{"compound": "hexagonal KSnAs", "space_group": "P63mc, no. 186", "system": "on the lattice of KSnSb", "method": "rSCAN", "calculated minimum vertical band gap [eV]": 0.611}
{"compound": "rhombohedral boron nitride", "system": "at 6 GPa", "method": "optB88-vdW", "remark": "doubtful", "hole effective mass (harmonic mean over directions) [m_e]": 0.909}
{"compound": "VGe2", "space_group": "P6222", "system": "-2% biaxial strain in the (0001) plane", "method": "PBEsol", "remark": "doubtful: the average over energy may be far from the value at the Fermi level itself, and can even change the other way", "N(E) within ~0.2 eV of EF [states/eV per atom]": 0.652}
{"compound": "Mn2Ru4SiGe", "space_group": "P4/mmm", "method": "PBEsol", "calculated band gap [eV]": 0.00}
{"compound": "HfZrNb2Ga2", "space_group": "P4/mmm", "method": "r2SCAN", "reflectance at 589 nm [%]": 50.60, "index of refraction at 589 nm": 2.958, "k at 589 nm": 2.879, "index of refraction at 193 nm": 2.042, "k at 193 nm": 1.925}
{"compound": "trigonal SrBiPO6", "space_group": "P312, no. 149", "method": "PBEsol", "volume [Å^3/atom]": 13.4}
{"compound": "V3WCN2", "space_group": "Imm2", "method": "PET-OMAD-S (machine-learned potential)", "softest optical mode frequency at q = 0 (negative if unstable) [cm⁻¹]": 78.22}
{"compound": "Mn3Ir", "space_group": "P63/mmc", "system": "at 2 GPa", "method": "LDA", "N(E) within ~0.2 eV of EF [states/eV per atom]": 1.075}
{"compound": "tetragonal Mg4LaGa3", "space_group": "P4/mmm, no. 123", "method": "PET-OMat-S (machine-learned potential)", "ΔHf [eV/atom]": -0.32}
{"compound": "RbCuZnS2", "space_group": "Cmme", "method": "PET-OMAD-S (machine-learned potential)", "bulk modulus [GPa]": 25}
{"compound": "rhombohedral Ca3FeRuO8", "space_group": "R3m, no. 160", "system": "on the lattice of Ba3FeRuO8", "method": "r2SCAN", "N(E) within ~0.4 eV of EF [states/eV per atom]": 0.210, "largest local magnetic moment (spin contribution) [Bohr magnetons]": 3.332}
{"compound": "tetragonal Au2InGaTe4", "space_group": "I-42m, no. 121", "system": "on the lattice of Ag2InGaTe4", "method": "PBEsol", "Hill shear modulus [GPa]": 16.66, "Young's modulus (Voigt–Reuss–Hill average) [GPa]": 44.95, "single-crystal elastic constant C11 [GPa]": 62.18, "single-crystal elastic constant C12 [GPa]": 43.02, "single-crystal elastic constant C13 [GPa]": 43.02, "single-crystal elastic constant C33 [GPa]": 64.98}
{"compound": "tetragonal Mg4S2SeTe", "space_group": "I-42m, no. 121", "method": "PBEsol", "effective mass of electrons [m_e]": 0.24}
{"compound": "Ni3In2Se2 shandite", "system": "+2% biaxial strain in the (0001) plane", "method": "r2SCAN", "calculated band gap [eV]": 0.00}
{"compound": "cubic Au (gold)", "space_group": "Fm-3m, no. 225", "method": "EAM (force field)", "bulk modulus [GPa]": 167, "experiment": "bulk modulus = 173.2 GPa (300 K)"}
{"compound": "orthorhombic SrAuIn", "space_group": "Pnma, no. 62", "method": "r2SCAN", "volume [Å^3/atom]": 26.3}
{"compound": "tetragonal FeHf2Si2", "space_group": "P4/mbm, no. 127", "method": "PBEsol", "mass density [g/cm³]": 10.25, "mean nearest-neighbor separation [Å]": 2.454, "a-axis lattice constant [Å]": 6.086, "c [Å]": 4.101, "mean bond length between the Hf site and its 15 nearest neighbours [Å]": 2.956}
{"compound": "orthorhombic Ga5Al3P8", "space_group": "Amm2, no. 38", "system": "-3% uniaxial strain along [001]", "method": "SOGGA", "strain energy [meV atom⁻¹]": 5.012, "uniaxial stress (+ tensile, − compressive) [GPa]": -2.547}
{"compound": "cubic double perovskite strontium aluminum niobate", "system": "-3% biaxial strain in the (001) plane", "method": "PBEsol", "strain energy [meV atom⁻¹]": 26.02, "mean in-plane stress (negative in compression) [GPa]": -12.48}
{"compound": "rhombohedral LiAg2PCl6", "space_group": "R3, no. 146", "method": "HSE06+D3", "volume [Å^3/atom]": 33.1}
{"compound": "CsBe4As3", "space_group": "P4/mmm", "system": "-1.5% uniaxial strain along [001]", "method": "HSE06", "volume [Å^3/atom]": 18.5}
{"compound": "Ag3Pt3NiSn", "space_group": "Amm2", "method": "PBEsol", "N(E) within ~0.2 eV of EF [states/eV per atom]": 0.535}
{"compound": "orthorhombic CoSeS", "space_group": "Pmn21, no. 31", "system": "spins alternating (110) planes", "method": "r2SCAN", "net magnetic moment μ [μB per atom]": 0.00}
{"compound": "trigonal Ba3SrTaNbO9", "space_group": "P3m1, no. 156", "system": "+3% biaxial strain in the (0001) plane", "method": "r2SCAN", "calculated minimum vertical band gap [eV]": 3.419}
{"compound": "orthorhombic LiNCO", "space_group": "Cmcm, no. 63", "method": "rev-vdW-DF2", "ΔHf [eV/atom]": -1.07}
{"compound": "tetragonal CaZrNb2O8", "space_group": "I-4m2, no. 119", "method": "HSE06", "calculated band gap [eV]": 4.81}
{"compound": "tetragonal NpIr2Si2", "space_group": "P4/nmm, no. 129", "system": "+0.75% uniaxial strain along [001]", "method": "PET-OMat-S (machine-learned potential)", "remark": "not the ground state", "strain energy [meV atom⁻¹]": 0.565, "uniaxial stress (+ tensile, − compressive) [GPa]": 1.403}
{"compound": "triclinic C10H8Br2F2N2Ni", "space_group": "P-1, no. 2", "system": "at 0.5 GPa", "method": "HSE06", "calculated minimum vertical band gap [eV]": 3.648}
{"compound": "cubic ZrMo2Mn", "space_group": "F-43m, no. 216", "system": "on the lattice of TiMo2Mn", "method": "r2SCAN", "N(E) within ~0.2 eV of EF [states/eV per atom]": 0.500, "mean magnitude of the group velocity on the Fermi surface [10⁵ m/s]": 5.351, "near-EF spin polarization [%]": -44.32, "largest local magnetic moment (spin contribution) [Bohr magnetons]": 1.132}
{"compound": "tetragonal MgCdZn2Se4", "space_group": "I-42m, no. 121", "method": "MACE-MPA-0 (machine-learned potential)", "softest optical mode frequency at q = 0 (negative if unstable) [cm⁻¹]": 56.71}
{"compound": "trigonal AlGeTe3", "space_group": "P-31m, no. 162", "method": "r²SCAN+rVV10", "volume [Å^3/atom]": 29.9}
{"compound": "tetragonal Pb2ZrHfO6", "space_group": "P4mm, no. 99", "method": "MACE-MPA-0 (machine-learned potential)", "remark": "without LO-TO splitting", "top zone-centre optical mode [cm⁻¹]": 736}